Computed values

Calculations on Y6SnTe2Se3 (C2/m) with r2SCAN+rVV10 yield a theoretical band gap including spin-orbit coupling of 0.00 eV.

Calculations on La4Ga3Sn (Pmm2) with r²SCAN yield a theoretical band gap including spin-orbit coupling of 0.00 eV.

Calculations on CaPtGa6 (P4/mmm) with r²SCAN yield a theoretical band gap including spin-orbit coupling of 0.00 eV.

Calculations on Ca4ScTa3N8 (R-3m) with HSE yield a theoretical band gap including spin-orbit coupling of 0.00 eV.

With HSE, we obtain for Na3LiAg4Cl8 (R-3m) a theoretical band gap including spin-orbit coupling of 4.01 eV.

With r2SCAN+U, we obtain for Tl2MnCr3F12 (R-3m) a theoretical band gap including spin-orbit coupling of 0.00 eV.

With r²SCAN, we obtain for Sc6CrSb2 (P-62m) a theoretical band gap including spin-orbit coupling of 0.00 eV.

With HSE, we obtain for Rb3NaMg2Pb2 (Pm) a theoretical band gap including spin-orbit coupling of 0.00 eV.